Calculated properties

Formula & System & Method & Remark & Result \\
\hline
hydroxylated monoclinic HfO$_{2}$($\bar{1}$11) slab carrying 2.3 bridging and 2.3 terminal OH groups per square nanometer & band of the bend of OH bonded to two Hf (the highest in wavenumber of 3 such; one mode per cell) at the reacting site after the step O-H* + HfCl4 → O-HfCl3* + HCl, simulation cell of 1.3 nm² & DFT-PBEsol & not checked against measurements; the product may have lower forms; rough, from few k-points & absolute IR intensity A per cell (E ∥ surface, both directions summed) 100 km/mol \\
α-cristobalite SiO$_{2}$(101) surface with 4.9 single silanol groups per nm² & band of the O-H stretch of weakly hydrogen-bonded OH bonded to Si (one mode per cell) at the reacting site before the step O-Hf(C5H5)(OH)2* + H2O → O-Hf(OH)3* + CpH (earlier: HfCp(NMe2)3 binds at O-H and loses NMe2 as HNMe2, then H2O replaces the grafted group's NMe2 with OH, releasing HNMe2 (twice)), simulation cell of 1.6 nm² & r2SCAN+rVV10 & not checked against measurements & IR intensity per cell from the dynamic dipole normal to the surface 9.5 km/mol \\
hydroxylated α-Al2O3(0001), with 15.3 bridging OH per nm² & band of the O-H stretch of hydrogen-bonded OH bonded to two Al (one mode per cell) at the reacting site before the step O-H* + O-SiMe2(NMe2)* → (O)2SiMe2* + HNMe2 (earlier: SiMe2(NMe2)2 binds at O-H and loses NMe2 as HNMe2), 1.4 nm² cell & DFT-PBEsol & not checked against measurements & IR intensity per cell from the dynamic dipole normal to the surface 120 km/mol \\
clean Mo(110) & band of the antisymmetric deformation of CH3 bonded to C (4 modes per cell) at the reacting site after the step AlMe2(OiPr) → AlMe(OiPr)* + Me*, simulation cell of 1.1 nm² & rev-vdW-DF2 & not checked against measurements; the product may have lower forms & IR intensity per cell from the dynamic dipole normal to the surface 5.7 km/mol \\
NH$_{2}$/NH-terminated β-Si$_{3}$N$_{4}$(0001) (6.0 NH$_{2}$ nm⁻², 6.0 NH nm⁻²) & band of the symmetric N-H stretch of NH2 bonded to Hf (2 modes per cell) at the reacting site after the step N-Hf(NH2)(NMe2)2* + NH3 → N-Hf(NH2)2(NMe2)* + HNMe2 (earlier: Hf(NMe2)4 binds at N-H and loses NMe2 as HNMe2, then NH3 replaces the grafted group's NMe2 with NH2, releasing HNMe2), simulation cell of 1.5 nm² & r2SCAN+rVV10 & not checked against measurements; the product may have lower forms & IR intensity per cell from the dynamic dipole normal to the surface 1.0 km/mol \\
hydroxyl-covered (0001) facet of hexagonal-phase La$_{2}$O$_{3}$ (10.0 OH/nm²) & band of the symmetric C-H stretch of CH3 bonded to Si (3 modes per cell) at the reacting site after the step O-H* + SiMe3(NMe2) → O-SiMe3* + HNMe2, simulation cell of 1.2 nm² & r2SCAN+rVV10 & not checked against measurements; one of several forms of this termination; the product may have lower forms & IR intensity per cell from the dynamic dipole normal to the surface 1.9 km/mol \\
Si(001)-(2×1) surface covered with adsorbed chlorine & band of the symmetric Si-Cl stretch of Cl bonded to Si (mixed with the Si-Si stretch of Si bonded to three Cl and Si; motion of the slab's own bonds; one mode per cell) at the reacting site after the step SiCl2(g) + Cl* → SiCl3* (at a surface Si atom), simulation cell of 2.4 nm² & rev-vdW-DF2 & not checked against measurements; the product may have lower forms; less sure, as it couples to atoms that were held & IR intensity per cell from the dynamic dipole normal to the surface 3.0 km/mol \\
clean Ag(111) & band of the symmetric N-C stretch of CH3 bonded to N (one mode per cell) at the reacting site after the step SiMe3(NMe2) → SiMe3* + NMe2*, simulation cell of 1.2 nm² & r2SCAN+rVV10 & not checked against measurements; the product may have lower forms & IR intensity per cell from the dynamic dipole normal to the surface 16 km/mol \\